| Formula | Case | Theory | Remark | Transition level above valence band of amorphous InGaZnO4 (+2/+1) [eV] | Transition level above valence band of amorphous InGaZnO4 (+1/0) [eV] |
|---|---|---|---|---|---|
| oxygen vacancy with adjacent nitrogen substitution (2 N for 2 O) close to the interface of amorphous SiO2 on amorphous InGaZnO4 (model 2) | in the amorphous InGaZnO4, 1.3 Å away from interface 2 | HSE | one site in one model; a metastable level; this method missed its lab check | 1.20 | 1.47 |